Calculated properties

CaCu2Zn9 in I4_1/amd, no. 141 by HSEsol → average volume per atom 15.1 Å³/atom
Mg2ZnS3 (33-1) surface in Cc, no. 9 by r²SCAN → surface formation energy 0.63 J/m^2